First-principles data

| crystal | system | functional | strain energy [meV atom⁻¹] | uniaxial stress as force per unit width (positive for tension) [N/m] |
|---|---|---|---|---|
| AlFeP2S6 | sheet, -2.4% uniaxial strain along a shortest lattice vector | PET-OMat-S (machine-learned potential) | 4.155 | -1.892 |